Hf5AgSn3 (P63/mcm, hexagonal), (10-11) facet
functional: r2SCAN+rVV10
remark: perhaps lowered by a distortion
surface energy: 1.79 J/m^2

Sr3Cu2Sc2O5S2 (I4/mmm, tetragonal), (105) facet
functional: r²SCAN
surface energy: 0.85 J/m^2